Simulation summary

We ran r2SCAN on Si solute at the fcc Cu Σ7 (321)[-111] STGB (1.05 solute atoms per nm²) (remark: this method missed its lab check) and found that its lowest segregation energy E_seg,min with respect to the most stable solute site in bulk Cu (negative if bound) is -0.39 eV.